We ran rVV10 on LiGaSSe [R3m] and found that its density of states within about 0.2 eV of the Fermi level is 0.166 states/eV per atom.

When the Ca-Mg-Ga-Al compound CaMgGa<sub>2</sub>Al [I-4m2] is calculated with GGA-PBEsol, the density of states within about 0.2 eV of the Fermi level is 0.247 states/eV per atom, the shear modulus (Hill average) is 42.88 GPa, the Young's modulus (Hill average) is 102.8 GPa, the elastic constant C11 is 104.1 GPa, the elastic constant C12 is 35.31 GPa and the elastic constant C13 is 24.99 GPa.

When VAg [Pmma] is calculated with LDA, the density of states within about 0.2 eV of the Fermi level is 0.943 states/eV per atom and the mean Fermi velocity is 2.781 10⁵ m/s.

When the Zr-Hf-Zn compound ZrHfZn [I4mm] is calculated with N12, the density of states within about 0.2 eV of the Fermi level is 0.886 states/eV per atom, the mean Fermi velocity is 3.384 10⁵ m/s, the shear modulus (Hill average) is 45.33 GPa, the Young's modulus (Hill average) is 119.3 GPa, the elastic constant C11 is 168.4 GPa and the elastic constant C12 is 57.94 GPa.